Simulation summary

| Crystal | Symmetry | Case | Theory | Remark | Computed band-gap energy [eV] |
|---|---|---|---|---|---|
| monoclinic C12H6Se6 | C2/c | pressure: 4 GPa | RS-DDH | - | 1.5 |
| orthorhombic NdRh2Cd | Pmma | - | HSE12s | 4f levels left out | 0.0 |
| Ge2H12B2N2 | P21/c | at 1 GPa | GW (G0W0@PBEsol) | - | 5.6 |
| tetragonal SnTiSe4 | P-42c | pressure: 3 GPa | HSE06 | doubtful | 0.3 |